DFT results

crystal & system & method & remark & result \\
\hline
fluorinated wurtzite ZnO(10-10), with 11.9 F per nm² & Cl atom (in Cl3Hf; bonded to Hf) of reacted HfCl4 (split into Cl3Hf (on F, O and Zn) and Cl (on Zn)), at a coverage of 0.75/nm² & HSE06 ΔSCF on r²SCAN+rVV10 geometries & not checked against measurements; the surface is metastable, as it has a lower form; other products may be lower & Cl 2p3/2 binding energy minus that of Cl bonded to Hf in gaseous HfCl$_4$ -0.91 eV \\
AlCl3 on θ = 0.5 ML O (threefold hollows, 2×1) on W(110) & coverage 0.88 per nm², reacted: split into AlCl2 (on O) and Cl (on W), 1 Al-Cl bond opened & vdW-DF2 & not checked against measurements; counts from the monomer, though the vapour can be largely dimers; other products may be lower & energy change on reactive adsorption of the gas-phase molecule (negative if exothermic) -1.69 eV \\
non-crystalline In–Ga–Zn oxide with [In]:[Ga]:[Zn] = 2:3:1 & Ga atom (neighbours O at 1.89, 1.90, 1.90 and 2.00 Å; H at 1.69 Å; nearest metal Ga at 2.87 Å; 1.69 Å from the defect) at an O vacancy holding one H (charge -1; as H on metal; the missing O was bonded to 1 In and 2 Ga; nearest metals Ga at 2.0 Å, In at 2.1 Å, Ga at 2.2 Å, Ga at 2.6 Å and Ga at 3.4 Å) & r2SCAN meta-GGA & such values missed their lab check; a learned potential made the glass; it may ionize in a larger cell; metals trap two of the electrons, and in HSE06 such forms are almost never as stable as charge +1 & ⁷¹Ga quadrupole coupling C_Q (eQV_zz/h) 17.9 MHz; EFG asymmetry parameter η 0.32 \\
SnCl$_2$···H pre-reaction complex for gas-phase abstraction leading to SnCl + HCl & doublet state & PBE0-D3(BJ)//ωB97X-D3(BJ) & not checked against measurements & ΔH(298 K) relative to separated reactants -102.6 kJ/mol \\